NH2(ads) → NH(ads) + H(ads) on Si-terminated C54-phase TiSi2(111) | harmonic transition-state theory on optB88-vdW//rev-vdW-DF2 (remark: the same calculation in rev-vdW-DF2 missed its lab check on barriers) | 200 °C forward rate constant, log10(k/s⁻¹): 2.8 | 300 °C forward rate constant, log10(k/s⁻¹): 4.6 | 400 °C forward rate constant, log10(k/s⁻¹): 5.9 | log10 of the reverse reaction rate per site in s⁻¹ at unit coverages and 300 °C: 3.8
elementary step CH3OH* + * → CH3* + OH* on Ni(111) | harmonic transition-state theory on RPBE//rev-vdW-DF2 | 200 °C forward rate constant, log10(k/s⁻¹): -5.7 | 300 °C forward rate constant, log10(k/s⁻¹): -2.5 | 400 °C forward rate constant, log10(k/s⁻¹): -0.2 | log10 of the reverse reaction rate per site in s⁻¹ at unit coverages and 300 °C: -4.6 | log10 of the reactive sticking probability at 300 °C: -18.8
decomposition of surface-bound CHNH to surface-bound HCN and hydrogen adatom on Cu(111) | harmonic transition-state theory on RPBE//rev-vdW-DF2 | 200 °C forward rate constant, log10(k/s⁻¹): 2.4 | 300 °C forward rate constant, log10(k/s⁻¹): 4.4 | 400 °C forward rate constant, log10(k/s⁻¹): 5.9 | log10 of the reverse reaction rate per site in s⁻¹ at unit coverages and 300 °C: 3.0
SiBr2I_ads → SiBrI_ads + Br_ads on silicon-terminated tetragonal MoSi2(112) | harmonic transition-state theory on r2SCAN+rVV10//rev-vdW-DF2 (remark: the same calculation in rev-vdW-DF2 missed its lab check on barriers; the saddle has no imaginary mode on a rigid slab) | 200 °C forward rate constant, log10(k/s⁻¹): 11.1 | 300 °C forward rate constant, log10(k/s⁻¹): 11.4 | 400 °C forward rate constant, log10(k/s⁻¹): 11.5 | log10 of the reverse reaction rate per site in s⁻¹ at unit coverages and 300 °C: 6.9
reaction WH2(Cp)* → WH(Cp)* + H* on W(110) | harmonic transition-state theory on RPBE//rev-vdW-DF2 | 200 °C forward rate constant, log10(k/s⁻¹): 10.4 | 300 °C forward rate constant, log10(k/s⁻¹): 10.8 | 400 °C forward rate constant, log10(k/s⁻¹): 11.1 | log10 of the reverse reaction rate per site in s⁻¹ at unit coverages and 300 °C: 10.0
the reaction MoO2Br2* → MoO2Br* + Br* on Mo(110) precovered with 7.1 NH per nm², 1.12 nm² cell | harmonic transition-state theory on rev-vdW-DF2 (remark: this method missed its lab check on clean surfaces' barriers; the layer rearranges into a higher form than its reference, and a lower one may exist; the layer has a lower arrangement that the search missed; the search may have missed a lower arrangement of the layer; may be too fast, as any rise to the separated fragments isn't counted) | 200 °C forward rate constant, log10(k/s⁻¹): 6.3 | 300 °C forward rate constant, log10(k/s⁻¹): 7.3 | 400 °C forward rate constant, log10(k/s⁻¹): 8.1
reaction Ni(iPr-dad)2* → Ni(CH3CH(CH3)NCHCHNC(CH3)CH3)(iPr-dad)* + H* on Al/Ni-terminated NiAl(110) precovered with 12.2 Al per nm², 1.64 nm² cell, iPr-dad: 1,4-diisopropyl-1,4-diazabutadiene | harmonic transition-state theory on rev-vdW-DF2 (remark: this method missed its lab check on clean surfaces' barriers; may be too fast, as any rise to the separated fragments isn't counted) | 200 °C forward rate constant, log10(k/s⁻¹): 6.5 | 300 °C forward rate constant, log10(k/s⁻¹): 7.6 | 400 °C forward rate constant, log10(k/s⁻¹): 8.3 | log10 of the reactive sticking probability at 300 °C: -0.9
decomposition of surface-bound CoH(PF3) to surface-bound Co(PF3) and hydrogen adatom on Co(0001) | harmonic transition-state theory on optB88-vdW//rev-vdW-DF2 (remark: the same calculation in rev-vdW-DF2 missed its lab check on barriers; a ligand is bound by another atom than usual) | 200 °C forward rate constant, log10(k/s⁻¹): 12.4 | 300 °C forward rate constant, log10(k/s⁻¹): 12.6 | 400 °C forward rate constant, log10(k/s⁻¹): 12.7
the reaction cyclo[C(CHCH3)CCHCHCH]* + O* → cyclo[C(CHCH2)CCHCHCH]* + OH* on Ru(10-15) | harmonic transition-state theory on optB88-vdW//rev-vdW-DF2 (remark: the same calculation in rev-vdW-DF2 missed its lab check on barriers) | base-10 logarithm of the per-site forward rate constant in s⁻¹ at 200 °C and unit coverages: 2.7 | base-10 logarithm of the per-site forward rate constant in s⁻¹ at 300 °C and unit coverages: 4.4 | base-10 logarithm of the per-site forward rate constant in s⁻¹ at 400 °C and unit coverages: 5.6 | log10 of the reverse reaction rate per site in s⁻¹ at unit coverages and 300 °C: 2.8
the reaction Al(EtCp)Cl* → Al(EtCp)* + Cl* on Al/Co-terminated CoAl(110) | harmonic transition-state theory on rev-vdW-DF2 (remark: this method missed its lab check on barriers; the barrier may be too low, as DFT didn't follow the whole path) | 200 °C forward rate constant, log10(k/s⁻¹): 3.1 | 300 °C forward rate constant, log10(k/s⁻¹): 4.7 | 400 °C forward rate constant, log10(k/s⁻¹): 5.8 | log10 of the reverse reaction rate per site in s⁻¹ at unit coverages and 300 °C: 6.4
reaction Ti(NH2)CpCl2* → TiCpCl2* + NH2* on N/Ti-terminated TiN(100) | harmonic transition-state theory on RPBE//rev-vdW-DF2 | 200 °C forward rate constant, log10(k/s⁻¹): 5.1 | 300 °C forward rate constant, log10(k/s⁻¹): 6.4 | 400 °C forward rate constant, log10(k/s⁻¹): 7.4 | log10 of the reverse reaction rate per site in s⁻¹ at unit coverages and 300 °C: 6.0
the reaction Al(Me-amd)(CH3)2* → Al(Me-amd)(CH3)* + CH3* on Al/Ir-terminated IrAl(110), Me-amd: N,N'-dimethylacetamidinate | harmonic transition-state theory on RPBE//rev-vdW-DF2 (remark: the barrier may be too low, as DFT didn't follow the whole path) | 200 °C forward rate constant, log10(k/s⁻¹): 4.2 | 300 °C forward rate constant, log10(k/s⁻¹): 5.7 | 400 °C forward rate constant, log10(k/s⁻¹): 6.7 | log10 of the reverse reaction rate per site in s⁻¹ at unit coverages and 300 °C: -2.2 | log10 of the reactive sticking probability at 300 °C: -15.2
decomposition of surface-bound NHNH to surface-bound NHN and hydrogen adatom on Ir(111) | harmonic transition-state theory on r2SCAN+rVV10//rev-vdW-DF2 (remark: the same calculation in rev-vdW-DF2 missed its lab check on barriers) | 200 °C forward rate constant, log10(k/s⁻¹): 5.1 | 300 °C forward rate constant, log10(k/s⁻¹): 6.5 | 400 °C forward rate constant, log10(k/s⁻¹): 7.5 | log10 of the reverse reaction rate per site in s⁻¹ at unit coverages and 300 °C: 4.2 | log10 of the reactive sticking probability at 300 °C: 0.0
the reaction SiClCH2CHCH2* → SiCH2CHCH2* + Cl* on Si-terminated IrSi(011) (axes b < a < c) | harmonic transition-state theory on RPBE//rev-vdW-DF2 (remark: the saddle has no imaginary mode on a rigid slab) | 200 °C forward rate constant, log10(k/s⁻¹): 8.6 | 300 °C forward rate constant, log10(k/s⁻¹): 9.3 | 400 °C forward rate constant, log10(k/s⁻¹): 9.7 | log10 of the reverse reaction rate per site in s⁻¹ at unit coverages and 300 °C: 5.0
breakdown of AlH(CH3)2Cl already adsorbed on Al-terminated θ-CuAl2(001) into co-products AlH(CH3)Cl* and CH3* | harmonic transition-state theory on optB88-vdW//rev-vdW-DF2 (remark: the same calculation in rev-vdW-DF2 missed its lab check on barriers; an adsorbate has partly split) | 200 °C forward rate constant, log10(k/s⁻¹): 6.5 | 300 °C forward rate constant, log10(k/s⁻¹): 7.4 | 400 °C forward rate constant, log10(k/s⁻¹): 8.0
the reaction CHCC* → CH* + C2* on Co/Si-terminated CoSi(100) | harmonic transition-state theory on RPBE//rev-vdW-DF2 | 200 °C forward rate constant, log10(k/s⁻¹): -4.8 | 300 °C forward rate constant, log10(k/s⁻¹): -1.7 | 400 °C forward rate constant, log10(k/s⁻¹): 0.6 | log10 of the reverse reaction rate per site in s⁻¹ at unit coverages and 300 °C: 2.8
elementary step CCHCHCHCO* + * → CHCHCHC* + CO* on Rh(211) | harmonic transition-state theory on r2SCAN+rVV10//rev-vdW-DF2 (remark: the same calculation in rev-vdW-DF2 missed its lab check on barriers; the slab's lower magnetic state isn't used) | 200 °C forward rate constant, log10(k/s⁻¹): 6.3 | 300 °C forward rate constant, log10(k/s⁻¹): 7.6 | 400 °C forward rate constant, log10(k/s⁻¹): 8.6 | log10 of the reverse reaction rate per site in s⁻¹ at unit coverages and 300 °C: 0.6
CHCC* → CH* + C2* on Si/CoSi2(111) (Si-terminated substrate, 16.1 added Si/nm²), in-plane cell area 1.12 nm² | harmonic transition-state theory on r2SCAN+rVV10//rev-vdW-DF2 (remark: the same calculation in rev-vdW-DF2 missed its lab check on clean surfaces' barriers; the barrier may be too high, as the path starts above the reactants' lowest state; the surface itself rearranges) | 200 °C forward rate constant, log10(k/s⁻¹): -14.1 | 300 °C forward rate constant, log10(k/s⁻¹): -9.4 | 400 °C forward rate constant, log10(k/s⁻¹): -6.2
reaction cyclo[CCCHCHCH]* → CHCHCHCC* on Al-terminated RuAl(100) precovered with 5.6 Cl per nm², in-plane cell area 1.07 nm² | harmonic transition-state theory on optB88-vdW//rev-vdW-DF2 (remark: the same calculation in rev-vdW-DF2 missed its lab check on clean surfaces' barriers; the layer rearranges into a higher form than its reference, and a lower one may exist; the search may have missed a lower arrangement of the layer) | 200 °C forward rate constant, log10(k/s⁻¹): -3.5 | 300 °C forward rate constant, log10(k/s⁻¹): -0.5 | 400 °C forward rate constant, log10(k/s⁻¹): 1.6
AlH(CH3)2Br(ads) → AlH(CH3)2(ads) + Br(ads) on Al3Sc(111) with mixed Al/Sc termination | harmonic transition-state theory on RPBE//rev-vdW-DF2 (remark: no saddle, as the path falls straight to the products) | 200 °C forward rate constant, log10(k/s⁻¹): 10.3 | 300 °C forward rate constant, log10(k/s⁻¹): 10.5 | 400 °C forward rate constant, log10(k/s⁻¹): 10.7 | log10 of the reverse reaction rate per site in s⁻¹ at unit coverages and 300 °C: 9.4
the reaction CH2CHC* → CHCHC* + H* on Si-terminated ZrSi2(021) (axes c < a < b) | harmonic transition-state theory on r2SCAN+rVV10//rev-vdW-DF2 (remark: the same calculation in rev-vdW-DF2 missed its lab check on barriers) | 200 °C forward rate constant, log10(k/s⁻¹): 3.2 | 300 °C forward rate constant, log10(k/s⁻¹): 4.9 | 400 °C forward rate constant, log10(k/s⁻¹): 6.1 | log10 of the reverse reaction rate per site in s⁻¹ at unit coverages and 300 °C: -0.9